Q: What does DFT (PBEsol) give for hexagonal Ti4NiGaN2 (#187)?
A: The density of states within about 0.4 eV of the Fermi level is 0.623 states/eV per atom.

Q: What does DFT-LDA give for a (100) slab of orthorhombic MgNiSn2 (#65) (film thickness 4.6 Å)?
A: The density of states within about 0.2 eV of the Fermi level is 0.605 states/eV per atom.

Q: What does BEEF-vdW give for a neutral Sn vacancy in CsRbSn2O3 (R-3m) (28-atom cell, from the pure elements) (remark: doubtful: it includes the strain energy of another functional's geometry)?
A: The formation energy is 4.17 eV.

Q: What does r2SCAN+rVV10 give for a neutral Al monovacancy (site 2 of 2) in orthorhombic Co2NiCuAl4 (#38) (periodic cell with 32 atoms)?
A: The density of states within about 0.4 eV of the Fermi level is 0.528 states/eV per atom.

Q: What does MACE-MPA-0 (machine-learned potential) give for monoclinic CrPd3Au (#15) (remark: not the ground state)?
A: The lowest optical phonon at the zone centre (negative if imaginary) is 55.59 cm⁻¹.

Q: What does r2SCAN meta-GGA give for the (110) surface of TiTaNbMo6 (Fmm2) (8.6 Å film)?
A: The mean distance to the nearest neighbour is 2.632 Å, the distance between the film's outermost nuclei is 7.334 Å and the shortest distance between two atoms is 2.496 Å.

Task: estimate the optB88-vdW result for a Bi-for-Zn substitution (site 1 of 3) in trigonal CdHg2Zn3S6 (#156) (1/12 substitution) (remark: doubtful: it includes the strain energy of another functional's geometry).
Answer: substitution energy 2.55 eV

Q: What does DFT (PBEsol) give for a Zr-for-Ta substitution in trigonal TaNb2MoC2 (#156) (1/4 substitution)?
A: The substitution energy is 0.11 eV.

Q: What does r2SCAN meta-GGA give for a (10-10) slab of trigonal Rb2LiTiCl6 (#164) (film thickness 12.1 Å)?
A: The surface energy is 0.12 J/m².

Task: estimate the DFT (PBEsol) result for monoclinic RbGeBr2I (#11).
Answer: lattice constant a 6.246 Å, lattice constant b 7.501 Å and lattice constant c 7.970 Å

Task: estimate the HSE06 hybrid DFT result for tetragonal Rb2TeCl4I2 (#87).
Answer: hole mass (harmonic mean over directions) 1.786 m_e

Q: What does PET-OMat-S (machine-learned potential) give for tetragonal CaAgCuSi2 (#119)?
A: The lowest optical phonon at the zone centre (negative if imaginary) is 106.3 cm⁻¹.

Q: What does DFT-LDA give for a (11-20) slab of rhombohedral NiCuAl3 (#160) (film thickness 5.5 Å) (remark: doubtful)?
A: The density of states within about 0.2 eV of the Fermi level is 0.437 states/eV per atom.

Task: estimate the r2SCAN meta-GGA result for a (10-11) slab of hexagonal YFe6Si6 (#191) (film thickness 3.7 Å).
Answer: work function 4.63 eV

Q: What does HSE06 hybrid DFT give for a neutral Sc monovacancy in monoclinic Sc2Ga2GeO8 (#12) (pure-element reservoirs, 26-atom supercell)?
A: The formation energy is 13.16 eV.

Task: estimate the r2SCAN meta-GGA result for an Ir-for-Ge substitution in monoclinic Cu2GeTe3 (copper germanium telluride) (#8) (1/5 substitution).
Answer: lattice constant a 7.302 Å, lattice constant b 12.56 Å, lattice constant c 4.282 Å, mean distance from the doped site to its 4 nearest neighbours 2.541 Å and change in volume per atom -1.263 %

Q: What does r2SCAN meta-GGA give for tetragonal B2CS (#122)?
A: The lattice constant a is 4.149 Å and the lattice constant c is 8.201 Å.

Q: What does HSE06 hybrid DFT give for a C-for-P substitution in tetragonal CaIrNiP2 (#119) (1/10 substitution)?
A: The substitution energy is 2.14 eV.

Q: What does r2SCAN+D3(BJ) give for a neutral Nb monovacancy in monoclinic NbV2Ga2 (#12) (periodic cell with 30 atoms)?
A: The density of states within about 0.4 eV of the Fermi level is 0.674 states/eV per atom.

Q: What does r2SCAN+rVV10 give for hexagonal La3CrAlS7 (#173)?
A: The calculated widest gap near the Fermi level is 0.678 eV and the calculated gap between filled and empty levels is 0.053 eV.

Task: estimate the DFT (PBEsol) result for the (101) surface of Zr4IrPt (P4/mcc) (8.4 Å film).
Answer: work function 3.76 eV

Q: What does HSE06 hybrid DFT give for triclinic ordered PbSnS1.5Te0.5 (#2) (remark: doubtful)?
A: The mean electron effective mass is 0.12 electron masses.

Q: What does DD-r2SCANH give for Cs substituting for Ba in BaSO4 (Pnma) (1 in 8)?
A: The calculated widest gap near the Fermi level is 8.248 eV, the calculated gap between filled and empty levels is 1.621 eV, the net spin moment of the cell is 1 μB and the largest spin moment on one atom is 0.417 μB.

Task: estimate the HSE06 hybrid DFT result for monoclinic Ba3Zn2Sn2Pb2 (#8).
Answer: calculated band gap 0.00 eV

Task: estimate the PET-OMat-S (machine-learned potential) result for a (110) slab of tetragonal ordered CoGe0.2Si0.8 (#83) (film thickness 4.5 Å).
Answer: surface energy 1.81 J/m²

Q: What does r2SCAN meta-GGA give for a (010) slab of monoclinic La2Mn2CGe2 (#12) (film thickness 6.1 Å) (remark: doubtful)?
A: The surface energy is 1.09 J/m².

Task: estimate the DFT (PBEsol) result for the (110) surface of BaGa2Ge2 (Cmcm) (12.2 Å film).
Answer: surface energy 0.83 J/m²

Measurements on undoped SiC (15R, R3m) find a band gap of 2.99 eV (indirect).
Q: What does DFT-LDA give for a Ru-for-Si substitution (site 2 of 5) in 15R-silicon carbide (#160) (1/20 substitution) (remark: doubtful)?
A: The calculated widest gap near the Fermi level is 0.570 eV.

Q: What does SevenNet-l3i5 (machine-learned potential) give for Fe4PdNi5 (Pmmm)?
A: The lowest optical phonon at the zone centre (negative if imaginary) is 44.76 cm⁻¹.

Task: estimate the MACE-MPA-0 (machine-learned potential) result for Au substituting for Si (site 2 of 3) in Nb5Si3 (Fmmm) (1 in 12).
Answer: substitution energy 2.70 eV

Q: What does WC give for a (110) slab of cubic ScZrZn2 (#225) (film thickness 11.6 Å) (remark: doubtful: it includes the strain energy of another functional's geometry)?
A: The surface energy is 1.58 J/m².

Q: What does r2SCAN meta-GGA give for a (110) slab of tetragonal La5Au (#123) (film thickness 7.9 Å)?
A: The surface energy is 0.74 J/m².